Computed values

Task: estimate the one-shot HSE06 on r²SCAN+rVV10 orbitals and geometries result for a free-standing (110) slab of tetragonal (P42/nmc) Hf0.5Zr0.5O2 with 8 cation layers (indexed on a 3.6 × 3.6 × 5.2 Å cell, Hf and Zr in alternate planes, in-plane lattice relaxed, with areas as cut, bare) (remark: this method missed its lab check; the k-mesh can miss a band edge).
Answer: ionization energy from the bulk VBM averaged over both surfaces 8.99 eV

Task: estimate the r²SCAN+rVV10 result for a free-standing (112) slab of tetragonal (P42/nmc) ZrO2 with 8 cation layers (indices for (a, b, c) = (3.6, 3.6, 5.2) Å, 1 NH3(ads) per 37 Å² on each side) (remark: not checked against measurements; it may have no barrier to the lower form; sensitive to the arrangement of H; only metastable; the k-mesh can miss a band edge).
Answer: ionization potential (IP) at the face with the higher vacuum level 6.14 eV, ionisation energy on the lower-vacuum-level side 6.01 eV, depth of the conduction band minimum below the higher of the two surface vacuum levels 2.59 eV, EA (lower-vacuum-level face) 2.45 eV and computed band-gap energy (counting any surface states) 3.55 eV

Task: estimate the r²SCAN+rVV10 result for a free-standing (001) slab of tetragonal (P42/nmc) HfO2 with 6 cation layers (ε_∥ = +3% (biaxial), both faces clean, symmetry constraints on, (hkl) in the 3.6 × 3.6 × 5.2 Å setting) (remark: the same calculation in HSE06 missed its lab check; keeps its phase only while its symmetry is held; the k-mesh can miss a band edge).
Answer: ionization energy from the bulk VBM averaged over both surfaces 7.92 eV